| Crystal | Symmetry | Theory | Modulus of rigidity (G) [GPa] | Elastic modulus [GPa] | Poisson's ratio ν | Density [g/cm³] | B [GPa] | Universal anisotropic index |
|---|---|---|---|---|---|---|---|---|
| magnesium cadmium sulfide MgCd3S4 | P-43m | r2SCAN+rVV10 | 17.0 | 46.7 | 0.38 | 4.17 | 62.3 | 1.5 |
| iron gold indium oxide FeAu2InO6 | C2/c | r2SCAN+U | 47.1 | 129 | 0.37 | 9.05 | 156 | 4.5 |
| zirconium palladium silicide Zr3Pd4Si4 | Immm | DFT (r2SCAN) | 92.8 | 236 | 0.27 | 7.59 | 174 | 0.09 |
| cesium rhodium chloride Cs3RhCl6 | C2/m | r2SCAN+rVV10 | 5.7 | 15.6 | 0.37 | 3.62 | 19.8 | 6.3 |
| calcium magnesium arsenide Ca2Mg2As3 | C2/m | DFT (r2SCAN) | 34.6 | 85.0 | 0.23 | 3.54 | 51.5 | 0.25 |
| nickel tin telluride NiSnTe | Pmn21 | DFT (r2SCAN) | 45.9 | 117 | 0.27 | 7.82 | 85.7 | 0.87 |
| AuSiTe | Pnma | r2SCAN+rVV10 | 13.8 | 36.9 | 0.34 | 7.53 | 37.4 | 3.2 |
| TlAs4O6Br | P6/mmm | r2SCAN+rVV10 | 24.6 | 63.1 | 0.28 | 5.26 | 34.6 | 5.1 |
| Ca-Zn-Ga-Al compound CaZn2GaAl | Imm2 | DFT (r2SCAN) | 37.7 | 95.3 | 0.26 | 4.71 | 66.7 | 0.41 |
| La-Y-Ag compound LaY5Ag6 | Cmmm | DFT (r2SCAN) | 27.4 | 72.6 | 0.32 | 6.95 | 68.7 | 0.09 |
| LaPd3Al2 | P6/mmm | DFT (r2SCAN) | 55.6 | 145 | 0.30 | 7.75 | 123 | 0.03 |
| Ag2Cr3TaS8 | P2221 | DFT (r2SCAN) | 26.3 | 71.2 | 0.35 | 4.97 | 81.3 | 0.37 |
| Sr2Fe2O5 | Pbcm | r2SCAN+U | 57.1 | 149 | 0.31 | 4.98 | 128 | 0.24 |
| LaCoIrO6 | P312 | r2SCAN+U | 51.6 | 138 | 0.34 | 7.01 | 144 | 0.85 |
| Bi3AlMo2O12 | C2/c | DFT (r2SCAN) | 41.6 | 107 | 0.29 | 7.06 | 83.8 | 0.51 |
| Ca2PtRuO6 | C2/m | DFT (r2SCAN) | 57.0 | 155 | 0.36 | 6.74 | 184 | 1.7 |
| Y3Mg2Pd2CuAl | Amm2 | DFT (r2SCAN) | 28.0 | 75.0 | 0.34 | 5.47 | 76.5 | 1.3 |
| Ho4RhIn | F-43m | DFT (r2SCAN) | 34.9 | 89.4 | 0.28 | 9.45 | 68.4 | 0.00 |
| AlTi2V2N3 | P63/mmc | DFT (r2SCAN) | 153 | 370 | 0.21 | 5.14 | 211 | 0.01 |
| ZrRuGa | P-62m | DFT (r2SCAN) | 99.3 | 252 | 0.27 | 8.81 | 180 | 0.22 |
| Hf-Ti-Rh-Zn compound HfTiRh4Zn2 | P4/mmm | DFT (r2SCAN) | 89.4 | 234 | 0.31 | 11 | 206 | 0.15 |
| scandium tungsten telluride Sc6WTe2 | P-62m | DFT (r2SCAN) | 39.3 | 98.8 | 0.26 | 5.70 | 66.8 | 0.40 |
| strontium iron hafnium oxide Sr3Fe2HfO9 | P-3m1 | r2SCAN+U | 96.6 | 242 | 0.25 | 6.32 | 163 | 0.01 |
| zinc titanium nitride ZnTi3N2 | P63/mmc | DFT (r2SCAN) | 117 | 287 | 0.23 | 5.53 | 175 | 0.16 |